First-principles data

DFT-PBEsol run on Zn2InGaAl2O8 in C2/m finished: ΔH_mix relative to ZnInAlO₄ (Imma) and ZnGaAlO₄ (Imma) = 5.782 meV atom⁻¹